Computed values

Within HSE, monoclinic AgZnInTe3 (silver zinc indium telluride) (Cm) is found to have a theoretical direct gap Eg^dir of 1.02 eV.